Compound & Case & Theory & Remark & Result \\
\hline
Co(iPr-dad)2 adsorbed on Co/Si-terminated CoSi(100) precovered with 15.4 Si per nm² & 1.56 nm² cell, iPr-dad: 1,4-diisopropyl-1,4-diazabutadiene & rev-vdW-DF2 & the surface itself rearranges; an adsorbed state may be short-lived; the layer is metastable & shortest bond from adsorbate Co to surface Si 2.30 Å; longest C-C bond length within the adsorbate 1.53 Å; longest Co-N bond length within the adsorbate 1.92 Å; longest C-N bond length within the adsorbate 1.49 Å \\
CoH(PF$_{3}$)$_{3}$ adsorbed on the Co/Si termination of CoSi$_{2}$(110) & - & rev-vdW-DF2 & - & shortest bond from adsorbate Co to surface Si 2.29 Å; shortest bond from adsorbate Co to surface Co 2.54 Å; shortest bond from adsorbate P to surface Co 2.13 Å; shortest bond from adsorbate H to surface Co 1.66 Å; longest Co-P bond length within the adsorbate 2.79 Å; longest F-P bond length within the adsorbate 1.61 Å \\